Calculated properties

DFT (PBEsol) predicts that TiNi3Al6 (space group Amm2) (remark: doubtful: the cell and its end members may not have kept one structure) has an energy relative to the composition-weighted average of Ti2Al3 and Ni2Al3 in their I4/mmm forms of 55.91 meV/atom. MEAM (force field) predicts that Ti3NiAl6 (space group Amm2) (remark: doubtful: the cell and its end members may not have kept one structure) has an energy relative to the composition-weighted average of Ti2Al3 and Ni2Al3 in their I4/mmm forms of 21.65 meV/atom.